Calculated properties

## low-density amorphous InGaZnO4 (4.75 g/cm³), Ga atom (bonded to 4 O; 2.96 Å from the defect) at interstitial H (charge -1; as H on metal; nearest metals Zn at 1.6 Å, In at 2.1 Å, Zn at 2.1 Å, Ga at 3.0 Å and In at 3.2 Å)
LAK on r²SCAN geometries results
remark: such values missed their lab check; a learned potential made the glass; usually not the lowest form at this charge
nuclear quadrupole coupling constant C_Q of ⁷¹Ga: -15.7 MHz